N replacing O, with added F, close to the interface of the a-SiO₂/a-InGaZnO₄ heterostructure, model no. 2, 6.4 Å into the amorphous InGaZnO4 from interface 1 by r²SCAN (remark: one site in one model; its depth differs with its charge; not checked against measurements) → passivation reaction energy (negative if exothermic) exchanging atoms with F2 molecules (Fermi level at mid-gap of amorphous InGaZnO4) -2.39 eV, passivation reaction energy (negative if exothermic) from HF, releasing 1/2 H2 (Fermi level at mid-gap of amorphous InGaZnO4) 0.42 eV